Simulation summary

the gas-phase reaction Pt(NH2)F5 + NH3 → Pt(NH2)2F4 + HF was studied in ωB97X-D3(BJ) (remark: spin-contaminated; a species has a lower, rearranged form), where its length of the newly formed Pt–N bond in the first product equals 1.92 Å, its Pt-N Mayer BO (bond formed, product 1) equals 0.96 and its charge on Pt in the first product from Hirshfeld population analysis equals 0.76 e.